First-principles data

Q: What does HSE06 give for a neutral Te interstitial in TaMo3Se4Te4 (space group P1) (24-atom cell, from the pure elements) (remark: doubtful: it includes the strain energy of another functional's geometry)?
A: The formation energy is 2.53 eV.

Q: What does r²SCAN give for the (10-10) surface of CoV (space group P63/mmc) (4.1 Å film) (remark: doubtful)?
A: The density of states within about 0.2 eV of the Fermi level is 1.095 states/eV per atom, the spin polarisation near the Fermi level is -21.72 % and the largest spin moment on one atom is 1.682 μB.

Q: What does LDA give for the Sn_{In} defect (site 1 of 3) in Ga₃In₃P₂Sb₄ (space group Cm) (substitution level 1/9) (remark: doubtful: it includes the strain energy of another functional's geometry)?
A: The substitution energy is 0.29 eV.

Task: estimate the PBEsol result for CrRh₂ (space group P6̄2m) (remark: without LO-TO splitting).
Answer: highest zone-center phonon 311 cm⁻¹